Ti(HF)(NH)F* → Ti(NH)F* + HF* on N/Ti-terminated TiN(100) by RPBE//rev-vdW-DF2 (remark: freeing the products takes more than this barrier; a reactant or product has no intact minimum) → activation energy (Ea) relative to the adsorbed reactant state 0.09 eV
gas-phase reaction AlH3(NEtMe2) → AlH(NEtMe2) + H2 by CCSD(T)//PBE0-D3(BJ) (remark: not checked against measurements) → single-step enthalpy barrier at 298 K 268.1 kJ/mol
the reaction Ir(acac)3* → Ir(acac)2* + acac* on Ir(111) precovered with 1.2 acac per nm², 1.61 nm² cell, acac: acetylacetonate by r2SCAN+rVV10//rev-vdW-DF2 (remark: the same calculation in rev-vdW-DF2 missed its lab check on clean surfaces' barriers; the barrier may be far too high, as the path may not begin at the reactant's lowest pose; DFT didn't follow the whole path) → activation energy (Ea) relative to the adsorbed reactant state 1.37 eV
pristine Rh(111), ordered monolayer of the thiol C12H26S (R-SH → RS* + ½ H2, R = dodecyl), Γ = 4.6 molecules nm⁻², 2/cell by r2SCAN+rVV10 on rev-vdW-DF2 geometries (remark: this kind of calculation missed its lab check; such changes were mostly too negative) → work-function modification Δϕ due to the coating -1.67 eV
V6O13 (hexavanadium tridecaoxide) (space group C2/m) by RPBE//rev-vdW-DF2 (remark: not checked against measurements; open d shells are described poorly without a U) → formation energy from the elements -2.19 eV per atom; vs measured: formation enthalpy -1062 kcal/mol, or -2.424 eV/atom (298 K)
a-Si3N4 (F: 4.3 nm⁻², NH: 4.3 nm⁻²), reaction Ru(tmm)(CO)3 → Ru(tmm)(CO)2* + CO (Ru(tmm)(CO)3 = tricarbonyl(trimethylenemethane)ruthenium), 10 Pa gas pressure, 1.16 nm² cell by transition-state theory on HSE06-D3(BJ)//r2SCAN+rVV10 (remark: r2SCAN+rVV10 missed its lab check on sticking probabilities; its edge-sharing tetrahedra may be unusually reactive; one patch of a glass that a learned potential made; the slab has a lower form; with estimated vibrations) → base-10 logarithm of the per-site net rate in s⁻¹ at 150 °C, assuming no competing reactions -15.2, base-10 logarithm of the per-site net rate in s⁻¹ at 250 °C, assuming no competing reactions -12.3, base-10 logarithm of the per-site net rate in s⁻¹ at 350 °C, assuming no competing reactions -10.3, base-10 logarithm of the per-site net rate in s⁻¹ at 450 °C, assuming no competing reactions -8.8
gaseous TaCl2(OEt), name: dichloro(ethoxo)tantalum by binary-encounter-Bethe (BEB) theory on Hartree-Fock orbitals with an ωB97M-V threshold (remark: not checked against measurements; Hartree-Fock's electronic state may differ from DFT's; spin-contaminated) → total cross section for ionization by electron impact at 50 eV 16.6 Å², total cross section for ionization by electron impact at 70 eV 17.5 Å², total cross section for ionization by electron impact at 100 eV 17.0 Å², total cross section for ionization by electron impact at 200 eV 13.5 Å², total cross section for ionization by electron impact at 500 eV 7.91 Å², total cross section for ionization by electron impact at 1000 eV 4.79 Å²
isolated neutral Ge–Sr atom pair, lowest potential curve found, separated-atom asymptote set to zero by scalar-relativistic ωB97M-V (remark: not checked against measurements) → pair potential V(r) at r = 0.7 Å 603.4 eV, pair potential V(r) at r = 0.8 Å 359.6 eV, pair potential V(r) at r = 0.9 Å 227.3 eV, pair potential V(r) at r = 1 Å 149.3 eV, pair potential V(r) at r = 1.1 Å 99.78 eV, pair potential V(r) at r = 1.2 Å 67.12 eV